rev-vdW-DF2 predicts that EtSH adsorbed on bare TiN(111), ending in Ti (adsorbed without dissociation, 1.08/nm²) (remark: at best metastable, as a reacted form is lower in r2SCAN+rVV10) has a shortest bond from adsorbate S to surface Ti of 2.44 Å.